HSE06 predicts that Sr substituting for La in La2Ag3CuAl4 (space group C222) (1 in 6) has an average DOS within approximately ±0.4 eV of the Fermi level of 0.464 states/eV per atom. r2SCAN gives neutral antisite Sc on the Sn sublattice (site 2 of 2) in ScCoSn4 (space group Fmmm, #69) (24-atom cell) a mean radial displacement of the defect's first coordination shell (positive outward) of 0.116 Å and a maximum change in position of a host atom of 0.400 Å. r2SCAN gives a substitutional Sn impurity at the In site (site 6 of 7) in In7P4As2Sb (space group Imm2, #44) (1 in 14) a cell parameter a of 4.308 Å, a lattice constant b of 4.305 Å, a c-axis lattice parameter of 42.34 Å, an average of the 4 shortest interatomic distances from the doping site of 2.599 Å and a ΔV_atom/V_atom of 1.040 %. HSE06 gives Tl2ReCl6 (space group Fm-3m, #225) (remark: not the ground state) a calculated bandgap energy of 2.67 eV. r2SCAN gives In substituting for Sn in SnCo3Ge2 (space group P6/mmm) (1 in 6) an average DOS within approximately ±0.4 eV of the Fermi level of 0.487 states/eV per atom. HSE06 predicts that neutral antisite Cu on the Au sublattice in Pt2Au2Cu3 (space group P-1, #2) (28-atom cell, from the pure elements) (remark: doubtful: it includes the strain energy of another functional's geometry) has a formation enthalpy of -0.28 eV. HSE06 predicts that a neutral Ag-on-Se antisite in AgCu2SbSe4 (space group I-42m) (32-atom cell) has an average DOS within approximately ±0.4 eV of the Fermi level of 0.188 states/eV per atom. HSEsol gives Cd4HgSe2Te3 (space group R3m) a calculated bandgap energy of 0.59 eV. r2SCAN gives a substitutional Pd impurity at the Ni site in Rh2PtNi (space group P4/mmm, #123) (1 in 8) a cell parameter a of 3.777 Å, a c-axis lattice parameter of 3.821 Å, an average of the 12 shortest interatomic distances from the doping site of 2.717 Å and a ΔV_atom/V_atom of 0.935 %. optB88-vdW gives a neutral missing Sc atom in YSc2Al3N6 (space group P-3m1, #164) (48-atom cell, from the pure elements) (remark: doubtful: it includes the strain energy of another functional's geometry) a formation enthalpy of 9.30 eV. MGGAC gives MgHfPt14 (space group P4/mmm, #123) an average DOS within approximately ±0.4 eV of the Fermi level of 0.944 states/eV per atom. PBEsol gives KNa2H3Cl6 (space group C2/m) a volume per atom of 25.1 Å³ per atom.